DFT results

monoclinic K₂AuAt [P2₁/m, no. 11] by r2SCAN+SOC -> valence-band spin splitting 0.00 meV, α (VB spin splitting) 0.00 eV Å, conduction-electron spin splitting 0.00 meV, spin-splitting strength α in the conduction band 0.00 eV Å
triclinic Sr₄Nb₂O₉ [P1, no. 1] by r2SCAN+SOC -> valence-band spin splitting 0.00 meV, conduction-electron spin splitting 0.00 meV
C3H3F3LiNO3S [P21/c] by r2SCAN+SOC -> valence-band spin splitting 0.00 meV, α (VB spin splitting) 0.00 eV Å, conduction-electron spin splitting 0.00 meV, spin-splitting strength α in the conduction band 0.00 eV Å
orthorhombic K₂PtP₂ [Cmcm, no. 63] by r2SCAN+SOC -> valence-band spin splitting 0.00 meV, α (VB spin splitting) 0.00 eV Å, conduction-electron spin splitting 0.00 meV, spin-splitting strength α in the conduction band 0.00 eV Å
tetragonal In₂TeS₄ [I4/m, no. 87] by r2SCAN+SOC -> valence-band spin splitting 0.00 meV, α (VB spin splitting) 0.00 eV Å, conduction-electron spin splitting 0.00 meV, spin-splitting strength α in the conduction band 0.00 eV Å
monoclinic Cu₂SnI₄ [C2/m, no. 12] by r2SCAN+SOC -> valence-band spin splitting 0.00 meV, α (VB spin splitting) 0.00 eV Å, conduction-electron spin splitting 0.00 meV, spin-splitting strength α in the conduction band 0.00 eV Å
langasite-type Sr₃Al₃NbSi₂O₁₄ by r2SCAN+SOC -> valence-band spin splitting 0.00 meV, conduction-electron spin splitting 0.00 meV
orthorhombic Rb₃TaTe₂S₂ [Fmm2, no. 42] by r2SCAN+SOC -> valence-band spin splitting 13 meV, α (VB spin splitting) 0.07 eV Å, conduction-electron spin splitting 10 meV, spin-splitting strength α in the conduction band 0.24 eV Å
monoclinic K₃Ca₂NbO₆ [C2/m, no. 12] by r2SCAN+SOC -> valence-band spin splitting 0.00 meV, α (VB spin splitting) 0.00 eV Å, conduction-electron spin splitting 0.00 meV, spin-splitting strength α in the conduction band 0.00 eV Å
K2Nb3Br9 [C2/m] by r2SCAN+SOC -> valence-band spin splitting 0.00 meV, α (VB spin splitting) 0.00 eV Å, conduction-electron spin splitting 0.00 meV, spin-splitting strength α in the conduction band 0.00 eV Å
C6H13O3PSe [Cc] by r2SCAN+SOC -> valence-band spin splitting 6 meV, conduction-electron spin splitting 11 meV
hexagonal molybdenum sulfide selenide [P6̄m2, no. 187] by r2SCAN+SOC -> valence-band spin splitting 0.00 meV, conduction-electron spin splitting 3 meV